Simulation summary

Q: What does rev-vdW-DF2 give for the surface reaction Al(CH3)2BrCl* → Al(CH3)2Br* + Cl* on the Al-terminated γ-TiAl(110) surface (remark: this method puts whole depositions too far uphill)?
A: The reaction energy at infinite separation of the adsorbed species is -0.03 eV.

Q: What does optB88-vdW//rev-vdW-DF2 give for N2* → 2 N* on Al/Rh-terminated RhAl(110) (remark: not checked against measurements)?
A: The reaction energy at infinite separation of the adsorbed species is 0.49 eV.